Within HSE06 on r2SCAN geometries, interstitial H (charge 0; as H on metal; nearest metals Zn at 1.7 Å, In at 2.2 Å, Zn at 2.5 Å, Ga at 2.8 Å and In at 3.1 Å) in low-density amorphous structure of InGaZnO4 at 5.24 grams per cubic centimetre (remark: not checked against measurements; a learned potential made the glass; the structure isn't a minimum in HSE06; this form is never the stable one in HSE06) is found to have an overall ESR hyperfine broadening from In, Ga and H nuclei (standard deviation σ) of 21.2 mT, a standard deviation of the complete electron paramagnetic resonance line shape from hyperfine coupling to all indium, gallium and hydrogen nuclei but the single largest contributor of 15.2 mT and an unpaired-spin participation ratio relative to the cell size (about 170 atoms) of 0.040.
N-doped 4H-SiC (P6₃mc, 1.0×10²¹ cm⁻³, 2.08% of C sites substituted) (ordered array of neutral impurities on quasi-cubic (k) sites, 4 nearest-neighbor Si, pure host's r2SCAN lattice, local symmetry 3m, spin-orbit coupling neglected) was studied in LAK on r2SCAN geometries (remark: not checked against measurements; another form is close in energy, and other methods may prefer it), where its relative band velocity at EF (doped/undoped, with the dopant-array band-folding correction) equals 1.02, its spectral weight of the unfolded band at the Fermi surface equals 98 %, its proportion of the band's wavefunction weight on N sites at E = EF equals 3.0 % and its replaced-atom character of the undoped band at the Fermi surface equals 0.9 %.
a free pair of neutral magnesium and palladium atoms (different orbitals for different spins, lowest state found) was studied in scalar-relativistic MP2 (remark: unlike r2SCAN's), where its net number of unpaired spins at a separation of 0.45 Å equals 0.00.
Within PBEsol (partly with r2SCAN force constants) + T-matrix and Boltzmann transport, H incorporated on the P sublattice in zinc-blende AlP (F-43m, no. 216) (q = +2, H relaxed off-site, no electron–phonon scattering, defect density 1e20 cm⁻³) (remark: the same calculation in r2SCAN missed its lab check on dopants that give free carriers; the defect's scattering is probably a little low) is found to have a mean phonon relaxation rate due to defect scattering at 1 THz of 0.76 ns⁻¹, a mean phonon relaxation rate due to defect scattering at 1.5 THz of 4.6 ns⁻¹, a mean phonon relaxation rate due to defect scattering at 2 THz of 20 ns⁻¹, a mean phonon relaxation rate due to defect scattering at 3 THz of 160 ns⁻¹, a mean phonon relaxation rate due to defect scattering at 4 THz of 120 ns⁻¹ and a mean phonon relaxation rate due to defect scattering at 6 THz of 130 ns⁻¹.
The reaction O-H* + HfCp(NMe2)3 → O-Hf(C5H5)(NMe2)2* + HNMe2 (HfCp(NMe2)3 = (cyclopentadienyl)tris(dimethylamido)hafnium) at a full inhibitor layer of hexanethiol (bound by HexSH + OH* → C6H13S* + H2O; 4.2 per nm²), less one molecule per cell, on amorphous HfO2 surface with an OH density of 6.7 nm⁻² (A = 1.19 nm² per cell) was studied in rev-vdW-DF2//r2SCAN+rVV10 (remark: not checked against measurements; a surface atom is drawn up, over an unknown barrier; one patch of a glass that a learned potential made), where its reaction energy to the adsorbed products, relative to the separated reactants equals 0.50 eV and its ΔE, separated reactants → separated products equals 0.47 eV.
Si(nPr)(OMe)3 adsorbed on Si(100)-(2×1), with one Cl on each dimer atom (molecularly adsorbed at 0.42 per nm²) was studied in r2SCAN+rVV10, where its surface distortion energy equals 0.01 eV, its adsorbate strain energy (distortion/interaction analysis) equals 0.02 eV, its interaction energy of the deformed adsorbate and surface equals -0.52 eV and its change in nonlocal dispersion energy on adsorption equals -0.36 eV.
Within harmonic transition-state theory on optB88-vdW//rev-vdW-DF2, the reaction SiI* + H* → HI* + Si* on Si-terminated tetragonal MoSi2(112) precovered with 7.3 Si per nm² (in-plane cell area 1.24 nm²) (remark: the same calculation in rev-vdW-DF2 missed its lab check on clean surfaces' barriers; an adsorbed state may be short-lived; the surface itself rearranges; the layer rearranges into a lower form than its reference; the search may have missed a lower arrangement of the layer; only an estimate, as no saddle converged) is found to have a log10 kb (s⁻¹ per site, unit coverages) at 300 °C of 0.9.
Within rev-vdW-DF2, B in place of one Rh atom 1.2 Å below the Rh(110) surface (B relaxes off the site) is found to have a B height above the topmost atoms of the clean surface of -0.04 angstrom, an off-site relaxation distance of boron of 1.17 angstrom, a nearest B–Rh separation of 2.09 angstrom, a Bader charge of the boron atom of 0.26 e and a maximum atomic displacement d_max in the host of 0.26 angstrom.
Within optB88-vdW//rev-vdW-DF2, the reaction NH3* + O* → NH2* + OH* on the W(110) surface (remark: the same calculation in rev-vdW-DF2 missed its lab check; a lower minimum lies just before the saddle) is found to have an activation barrier with respect to the separately adsorbed reactants of 0.99 eV.
an adlayer of cod on Si-terminated IrSi(011) (axes b < a < c) (1.57 nm² cell, cod: 1,5-cyclooctadiene) was studied in rev-vdW-DF2, where its work function Φ at 2.5 nm⁻² equals 4.17 eV, its average Bader charge per adsorbate at a coverage of 2.5 nm⁻² equals -1.27 e, its work function Φ at 3.2 nm⁻² equals 4.33 eV, its average Bader charge per adsorbate at a coverage of 3.2 nm⁻² equals -0.77 e, its work function Φ at 3.8 nm⁻² equals 4.30 eV and its average Bader charge per adsorbate at a coverage of 3.8 nm⁻² equals -0.83 e.
Within r2SCAN+rVV10, the reaction O-H* + RuO4 → O-RuO3(OH)* on hydroxylated α-cristobalite SiO2(101) (4.9 single silanols/nm²) (A = 1.63 nm² per cell) (remark: this method missed its lab check on barriers) is found to have an Ea from the adsorbed state of 1.28 eV and an energy of the transition state with respect to the separated reactants of 0.83 eV.
Within r2SCAN + SOC + Boltzmann transport with a constant mean free path, Sn6Nb6Y (P6/mmm, no. 191) (r2SCAN-optimized geometry) (remark: not checked against measurements) is found to have a [ρ(B) − ρ(0)]/ρ(0) (orbital, B ⊥ J, mean of three axes, Bλ = 100 T nm) of 2.6 %, a [ρ(B) − ρ(0)]/ρ(0) (orbital, B ⊥ J, mean of three axes, Bλ = 1000 T nm) of 54 %, a longitudinal orbital magnetoresistance Δρ/ρ at Bℓ = 100 T nm, averaged over three axes of 0.85 % and a longitudinal orbital magnetoresistance Δρ/ρ at Bℓ = 1000 T nm, averaged over three axes of 12 %.
Within TASK, a stack of SiO2 on the polar faces of Al0.25Ga0.75N (interface 1, the metal face, (0001), of Al0.25Ga0.75N against SiO2) (remark: one small model of the interface; the same calculation in HSE06 missed its lab check) is found to have a valence band discontinuity, Ev(Al0.25Ga0.75N) − Ev(amorphous SiO2) of 0.90 eV and a conduction band minimum of amorphous SiO2 relative to the Al0.25Ga0.75N conduction band minimum of 3.92 eV.
Within r2SCAN+rVV10, O-deficient, Mg-doped monoclinic Hf0.5Zr0.5O2 (P21/c), 6.25% of cation sites holding Mg and 3.12% of O sites empty for charge neutrality (on a (001) polar-phase template at +2% epitaxial strain, in its own energetically favored orientation, one Hf15Zr15Mg2O62 quasirandom configuration) is found to have a mean Bader charge on Mg atoms of 1.77 e, a mean Bader charge on Hf atoms of 2.72 e, a mean Bader charge on Zr atoms of 2.68 e and a mean Bader charge on O atoms of -1.36 e.
gaseous Fe(allyl) (name: (allyl)iron) was studied in B2GP-PLYP-D3(BJ)//ωB97X-D3(BJ) (remark: not checked against measurements; an electronic state is unsure), where its anion vertical electron detachment energy (VEDE) equals 0.69 eV.
Within LAK + defect scattering theory, off-center C on Al's site in ZrAl (Cmcm) (remark: not checked against measurements) is found to have an average residual resistivity per at.% over crystal directions, dilute limit of 45.6 μΩ cm per at.%.
scission of SiCl2I2* into SiCl2I* and I* on the (100) face of the δ phase of Ni2Si terminated by Ni (axes b < a < c) was studied in r2SCAN+rVV10//rev-vdW-DF2 (remark: the same calculation in rev-vdW-DF2 missed its lab check; the barrier may be too low, as DFT didn't follow the whole path), where its forward activation barrier from the adsorbed reactant equals 0.41 eV and its saddle-point energy with respect to the gaseous reactant equals -1.46 eV.
Within B2GP-PLYP-D3(BJ)//ωB97X-D3(BJ), the gas-phase EI fragmentation SnCl2(NH2) + e⁻ → [SnCl(NH2)]⁺ + Cl + 2e⁻ (remark: not checked against measurements) is found to have a thermodynamic threshold (T = 0 K) of 10.84 eV.
S migration by the interstitial mechanism in HfZrO4 (Pc) (an ordered alloy, path: the lowest for long-range travel along one line, charge +2) was studied in HSE06 (remark: a rival form or path lies close; not checked against measurements), where its migration volume (positive if pressure raises the barrier) equals 7.8 Å^3, its strain derivative of the migration barrier for biaxial strain in the (001) plane (tensile positive) equals -276 meV/% and its strain derivative of the migration barrier for uniaxial stress along [100] (tensile strain positive) equals -139 meV/%.
Within RPBE//r2SCAN+rVV10, the reaction B(CH3)3(g) → B(CH3)2* + CH3* (dissociative adsorption) at the two atoms of one dimer (bare Ge and bare Ge) on otherwise H-saturated Ge(001)(2×1) (A = 2.56 nm² per surface cell) (remark: r2SCAN+rVV10 missed its lab check on barriers) is found to have an activation barrier from the adsorbed state of 0.62 eV, an ETS − E(separated reactants) of 0.97 eV, an activation energy of the reverse reaction of 1.40 eV and an overall energy barrier (largest rise from any state to a later one) of 0.97 eV.
Within r2SCAN+rVV10, a w-GaN(0001) capacitor (Cu(111) electrodes, shorted, V = 0) (8-cation-layer film, fcc Cu electrodes strained to the film's lattice, monodomain, sharp interfaces) (remark: the same calculation in HSE06 missed its lab check; in GaN, electron barriers came out too high and hole barriers too low) is found to have an electron SBH at the interface on the tail side of the polarization vector of 1.07 eV, an n-type SBH (polarization into the interface) of 1.17 eV, a hole Schottky barrier height with polarization pointing away from the interface of 1.25 eV and a hole barrier Φh at the interface with positive bound polarization charge of 1.15 eV.
An unsupported (100) film with a thickness of 1.35 nm, made of Ir (Fm-3m, no. 225) (7 monolayers) was studied in PBEsol + non-self-consistent spin-orbit coupling on rescaled r2SCAN geometries, where its DOS at EF equals 0.948 states/(eV atom).
Within r2SCAN, an O atom (bonded to 1 In and 2 Zn; to 1 In and 3 Zn without the defect; 2.42 Å from the defect) at interstitial H (charge -1; as a hydroxyl; nearest metals Zn at 2.4 Å, Zn at 2.6 Å, Zn at 2.6 Å, Ga at 2.7 Å and In at 2.7 Å) in amorphous In-Ga-Zn oxide (In:Ga:Zn = 1:1:4) (remark: not checked against measurements; a learned potential made the glass; the structure isn't a minimum in HSE06; it may ionize in a larger cell; metals trap two of the electrons, and in HSE06 such forms are almost never as stable as charge +1; without the cell's charged background, about 0.2 eV higher per unit of positive charge; with the core hole its sign may differ) is found to have an O 1s binding energy shift in the initial-state approximation, relative to the O mean in the pristine film of -0.33 eV and a defect-induced initial-state shift in the O 1s binding energy of the same atom of -0.49 eV.
Within r2SCAN, ScAl3 (Pm-3m, no. 221) (L12, pulled along [111], free to relax laterally and in shear) is found to have a relative change in volume ΔV/V0 under 15% tensile strain of 12.0 %, a relative change in volume ΔV/V0 under 17.5% tensile strain of 14.0 %, a relative change in volume ΔV/V0 under 20% tensile strain of 16.2 %, a relative change in volume ΔV/V0 under 22.5% tensile strain of 18.3 % and a relative change in volume ΔV/V0 under 25% tensile strain of 20.6 %.
Within transition-state theory on rev-vdW-DF2//r2SCAN+rVV10, the reaction RuO4 → RuO3* + O* at a full inhibitor layer of pyrrole (bound by pyrrole → C4H4N* + ½ H2; 4.0 per nm²), less one molecule per cell, on bare (111) face of copper (supercell area 1.48 nm², p_gas = 10 Pa) (remark: not checked against measurements; a structure isn't fully relaxed; the product can fall back, so it assumes a further step that takes 1 s; with estimated vibrations) is found to have a log10 of net reaction events per site per second at 150 °C, disregarding competing reactions of -7.3, a log10 of net reaction events per site per second at 250 °C, disregarding competing reactions of -5.8 and a log10 of net reaction events per site per second at 350 °C, disregarding competing reactions of -4.7.
Within HSE06 on r2SCAN+rVV10 geometries, ZrO2 in the polar orthorhombic Pca2_1 structure doped with Ge at 6.25% of cation sites and containing uncompensated O vacancies at 3.12% of O sites (fully relaxed, single Zr30Ge2O62 SQS) (remark: not checked against measurements) is found to have a calculated bandgap (counting any defect levels) of 3.61 eV.
an isolated pair of neutral Be and Sc atoms (lowest electronic state found, head-on collision, by centre-of-mass energy) was studied in scalar-relativistic r2SCAN (remark: not checked against measurements), where its closest-approach distance at 1000 eV equals 0.2814 angstrom and its closest-approach distance at 3000 eV equals 0.1594 angstrom.
Within ωB97M-V/SMD//B3LYP-D4, the second intermediate in the aqueous oxidation of the Si-Sb bond of SiH2(OH)-SbH2 (a cluster model of antimony-doped silicon) by H2O2 (3 further explicit waters, etchant at 1 mol/L, multistep oxidation; at this point: with the bond broken and a new group on the center) is found to have a central Si atomic charge (IAO) of 1.37 e and an intrinsic atomic orbital (IAO) charge of the departing antimony of -0.48 e.
The reaction Ga* + 3 F* + 3 HI(g) → Ga vacancy + GaI3(g) + 3 HF(g) at a top Ga atom (originally bonded to 3 F and 2 O) on surface-fluorinated β-Ga2O3(010), 11.6 F nm⁻² (surface area of 1.37 nm² per cell) was studied in HSE06-D3(BJ)//r2SCAN+rVV10 (remark: r2SCAN+rVV10 missed its lab check on which materials etch; the surface is metastable, as it has a lower form), where its energy change of the overall reaction per etched atom equals 2.30 eV.
Within r2SCAN, Ti3B4 (Immm, no. 71) (remark: not checked against measurements) is found to have a Ti s-orbital share of the PDOS at EF of 2 %, a Ti p contribution to the projected density of states at the Fermi level of 1 %, a Ti d contribution to the projected density of states at the Fermi level of 85 %, a B s-orbital share of the PDOS at EF of 1 % and a B p contribution to the projected density of states at the Fermi level of 12 %.
Within HSE06 (partly with r2SCAN force constants) + T-matrix and Boltzmann transport, Sb incorporated on the Si sublattice in 4H-SiC (4H phase, 1×10²⁰ cm⁻³ defects on Si h sites, charge state +1, without free-carrier scattering, orientationally averaged) (remark: the same calculation in r2SCAN missed its lab check on dopants that give free carriers; the defect's scattering is probably a little low; from a small supercell, whose images affect the defect strongly) is found to have a suppression of the phonon thermal conductivity at 300 K of 63 % and an extra thermal resistivity at T = 300 K of 3.6 m K/kW.
SiCl3CH2CHCH2 adsorbed on Si-terminated NiSi2(111) was studied in optB88-vdW//rev-vdW-DF2 (remark: the same calculation in rev-vdW-DF2 missed its lab check on binding energies), where its free energy of adsorption with harmonic vibrational contributions at 200 °C and 10 Pa equals 0.25 eV, its free energy of adsorption with harmonic vibrational contributions at 300 °C and 10 Pa equals 0.55 eV and its free energy of adsorption with harmonic vibrational contributions at 400 °C and 10 Pa equals 0.86 eV.